DFT results

1. junction between InAlAs (43.75% In) and GaAsP (6.25% P), coherently strained to (001)-oriented GaAs: HSE06 + spin-orbit coupling electron barrier from In<sub>0.4375</sub>Al<sub>0.5625</sub>As into GaAs<sub>0.9375</sub>P<sub>0.0625</sub> -0.160 eV, hole barrier from In<sub>0.4375</sub>Al<sub>0.5625</sub>As into GaAs<sub>0.9375</sub>P<sub>0.0625</sub> -0.154 eV, theoretical band gap E<sub>g</sub> of In<sub>0.4375</sub>Al<sub>0.5625</sub>As 1.67 eV, theoretical band gap E<sub>g</sub> of GaAs<sub>0.9375</sub>P<sub>0.0625</sub> 1.35 eV
2. InP/Al0.5625Ga0.4375As0.625Sb0.375 on InP(110): HSE06 + spin-orbit coupling electron barrier from InP into Al<sub>0.5625</sub>Ga<sub>0.4375</sub>As<sub>0.625</sub>Sb<sub>0.375</sub> 0.552 eV, hole barrier from InP into Al<sub>0.5625</sub>Ga<sub>0.4375</sub>As<sub>0.625</sub>Sb<sub>0.375</sub> -0.548 eV, theoretical band gap E<sub>g</sub> of InP 1.38 eV, theoretical band gap E<sub>g</sub> of Al<sub>0.5625</sub>Ga<sub>0.4375</sub>As<sub>0.625</sub>Sb<sub>0.375</sub> 1.39 eV